{"compound": "beta-Ga2O3", "space_group": "C2/m", "system": "O_i, charge +1, spin 1/2, about C1 symmetry, nucleus: O with 1 O at 1.31 Å and 1 Ga at 2.00 Å, part of the defect and with the most spin", "method": "DD-PBE0 on HSE06 geometries", "¹⁷O A_iso [MHz]": -48.1, "anisotropic ¹⁷O hyperfine coupling constant b (A∥ = a + 2b) [MHz]": -92.7, "¹⁷O quadrupolar coupling constant CQ [MHz]": 14.8, "∫(ρ↑ − ρ↓) dV over the atom's Voronoi cell [electrons]": 0.513}
{"compound": "rutile TiO2", "space_group": "P4_2/mnm", "system": "H_i, charge 0, spin 1/2, about C1 symmetry, nucleus: O with 3 Ti at 1.88 to 1.98 Å, 1.98 Å from the atom with the most spin", "method": "PBEsol on HSE06 geometries", "¹⁷O A_iso [MHz]": 4.57, "anisotropic ¹⁷O hyperfine coupling constant b (A∥ = a + 2b) [MHz]": -2.32, "¹⁷O quadrupolar coupling constant CQ [MHz]": 0.86, "∫(ρ↑ − ρ↓) dV over the atom's Voronoi cell [electrons]": 0.014}
{"compound": "monoclinic HfO2", "space_group": "P21/c", "system": "C on O's site next to F on O's site, charge +2, spin 1/2, on the O site with 3 Hf at a mean 2.08 Å and the O site with 3 Hf at a mean 2.08 Å, about C1 symmetry, nucleus: O with 3 Hf at 2.05 to 2.13 Å, 2.77 Å from the atom with the most spin", "method": "PBEsol on HSE06 geometries", "¹⁷O A_iso [MHz]": -5.04, "anisotropic ¹⁷O hyperfine coupling constant b (A∥ = a + 2b) [MHz]": -3.81, "∫(ρ↑ − ρ↓) dV over the atom's Voronoi cell [electrons]": 0.030}
{"compound": "monoclinic ZrO2", "space_group": "P21/c", "system": "Ge on Zr's site, charge -1, spin 1/2, about C1 symmetry, nucleus: O with 3 Zr at 2.10 to 2.17 Å, 2.57 Å from the atom with the most spin", "method": "HSE06 hybrid DFT", "remark": "this charge is never the stable one", "¹⁷O A_iso [MHz]": -57.0, "anisotropic ¹⁷O hyperfine coupling constant b (A∥ = a + 2b) [MHz]": -9.18, "¹⁷O quadrupolar coupling constant CQ [MHz]": 0.46, "η": 0.74, "∫(ρ↑ − ρ↓) dV over the atom's Voronoi cell [electrons]": 0.071, "s contribution to the site's PAW-sphere spin magnetisation [electrons]": 0.007}
{"compound": "theta-Al2O3", "space_group": "C2/m", "system": "N on O's site, charge +2, spin 1/2, on the O site with 3 Al at a mean 1.83 Å, about C1 symmetry, nucleus: O with 4 Al at 1.81 to 2.10 Å, 3.01 Å from the atom with the most spin", "method": "PBEsol on HSE06 geometries", "¹⁷O A_iso [MHz]": -3.24, "anisotropic ¹⁷O hyperfine coupling constant b (A∥ = a + 2b) [MHz]": -2.48, "¹⁷O quadrupolar coupling constant CQ [MHz]": -1.06, "∫(ρ↑ − ρ↓) dV over the atom's Voronoi cell [electrons]": 0.015}
{"compound": "InGaZnO4", "space_group": "P2/m", "system": "interstitial Ga, Ga and Zn ordered in rows, charge +2, spin 1/2, about Cs symmetry, nucleus: O with 1 Ga at 1.91 Å, 1 Zn at 2.08 Å and 2 In at 2.22 Å, 2.96 Å from the atom with the most spin, mean of 2 alike", "method": "r2SCAN on HSE06 geometries", "remark": "this charge is never the stable one; in a test radical the isotropic part was over 25% off the all-electron value", "¹⁷O A_iso [MHz]": -84.6, "anisotropic ¹⁷O hyperfine coupling constant b (A∥ = a + 2b) [MHz]": -11.6}
{"compound": "cubic Y2O3", "space_group": "Ia-3", "system": "N on O's site, charge 0, spin 1/2, about C1 symmetry, nucleus: O with 4 Y at 2.26 to 2.32 Å, 2.94 Å from the atom with the most spin", "method": "r2SCAN on HSE06 geometries", "remark": "in a test radical the isotropic part was over 25% off the all-electron value", "¹⁷O A_iso [MHz]": -5.18, "anisotropic ¹⁷O hyperfine coupling constant b (A∥ = a + 2b) [MHz]": -3.99}
{"compound": "HfZrO4", "space_group": "Pc", "system": "Cu on Hf's site, polar orthorhombic phase, Hf and Zr in alternate (001) planes, charge +2, spin 3/2, about C1 symmetry, nucleus: O with 2 Hf at 2.08 to 2.16 Å, 1 Zr at 2.24 Å and 1 O at 2.31 Å, 5.03 Å from the atom with the most spin", "method": "PBEsol on HSE06 geometries", "remark": "a lower, rearranged state exists", "¹⁷O A_iso [MHz]": -11.4, "anisotropic ¹⁷O hyperfine coupling constant b (A∥ = a + 2b) [MHz]": -15.4, "¹⁷O quadrupolar coupling constant CQ [MHz]": -3.53, "∫(ρ↑ − ρ↓) dV over the atom's Voronoi cell [electrons]": 0.294}
{"compound": "α-quartz GeO2", "space_group": "P3121", "system": "N on O's site, charge +1, spin 1, about C1 symmetry, nucleus: O with 2 Ge at 1.74 to 1.75 Å, 3.16 Å from the atom with the most spin", "method": "PBEsol on HSE06 geometries", "remark": "a lower, rearranged state exists", "¹⁷O A_iso [MHz]": -2.77, "anisotropic ¹⁷O hyperfine coupling constant b (A∥ = a + 2b) [MHz]": -1.61, "¹⁷O quadrupolar coupling constant CQ [MHz]": -7.04, "∫(ρ↑ − ρ↓) dV over the atom's Voronoi cell [electrons]": 0.018}
{"compound": "quartz (SiO2)", "space_group": "P3_221", "system": "Ag_Si, charge -2, spin 1/2, about C2 symmetry, nucleus: O with 2 Si at 1.59 to 1.64 Å, 4.67 Å from the atom with the most spin, mean of 2 alike", "method": "DD-PBE0 on HSE06 geometries", "¹⁷O A_iso [MHz]": -2.52, "anisotropic ¹⁷O hyperfine coupling constant b (A∥ = a + 2b) [MHz]": -0.42, "¹⁷O quadrupolar coupling constant CQ [MHz]": -5.35, "∫(ρ↑ − ρ↓) dV over the atom's Voronoi cell [electrons]": 0.002}
{"compound": "A-La2O3", "system": "V_O, charge -1, spin 1/2, on the O site with 6 La at a mean 2.73 Å, about C3v symmetry, nucleus: O with 4 La at 2.31 to 2.42 Å, 2.42 Å from the atom with the most spin, mean of 3 alike", "method": "r2SCAN on HSE06 geometries", "remark": "this charge is never the stable one; the defect's images may have set the spin's place; in a test radical the isotropic part was over 25% off the all-electron value", "¹⁷O A_iso [MHz]": -3.96, "anisotropic ¹⁷O hyperfine coupling constant b (A∥ = a + 2b) [MHz]": -3.43}
{"compound": "tetragonal SrTiO3", "space_group": "I4/mcm", "system": "Al on Ti's site, charge +1, spin 1, about C1 symmetry, nucleus: O with 2 Ti at 1.90 to 2.04 Å and 2 Sr at 2.67 to 2.72 Å, 2.72 Å from the atom with the most spin, mean of 2 alike", "method": "r2SCAN on HSE06 geometries", "remark": "some of the distortion may be the host's own; in a test radical the isotropic part was over 25% off the all-electron value", "¹⁷O A_iso [MHz]": -5.12, "anisotropic ¹⁷O hyperfine coupling constant b (A∥ = a + 2b) [MHz]": -5.40}
{"compound": "rock-salt MgO", "system": "V_O-V_Mg pair, charge +1, spin 1/2, about C4v symmetry, nucleus: O with 5 Mg at 2.02 to 2.06 Å, 3.07 Å from the atom with the most spin, mean of 4 alike", "method": "PBEsol on HSE06 geometries", "¹⁷O A_iso [MHz]": -1.28, "anisotropic ¹⁷O hyperfine coupling constant b (A∥ = a + 2b) [MHz]": -6.35, "¹⁷O quadrupolar coupling constant CQ [MHz]": -0.97, "∫(ρ↑ − ρ↓) dV over the atom's Voronoi cell [electrons]": 0.041}
{"compound": "rutile SnO2", "system": "O_i, charge +1, spin 1/2, about C1 symmetry, nucleus: O with 3 Sn at 2.05 to 2.10 Å, 2.67 Å from the atom with the most spin", "method": "DD-PBE0 on HSE06 geometries", "¹⁷O A_iso [MHz]": -3.61, "anisotropic ¹⁷O hyperfine coupling constant b (A∥ = a + 2b) [MHz]": -2.14, "¹⁷O quadrupolar coupling constant CQ [MHz]": 6.72, "∫(ρ↑ − ρ↓) dV over the atom's Voronoi cell [electrons]": 0.011}
{"compound": "B4 ZnO", "system": "V_O-Cu_Zn pair, charge +2, spin 1/2, about Cs symmetry, nucleus: O with 4 Zn at 1.97 to 1.98 Å, 5.07 Å from the atom with the most spin", "method": "PBEsol on HSE06 geometries", "¹⁷O A_iso [MHz]": -2.06, "anisotropic ¹⁷O hyperfine coupling constant b (A∥ = a + 2b) [MHz]": -1.92, "¹⁷O quadrupolar coupling constant CQ [MHz]": -0.69, "∫(ρ↑ − ρ↓) dV over the atom's Voronoi cell [electrons]": 0.011}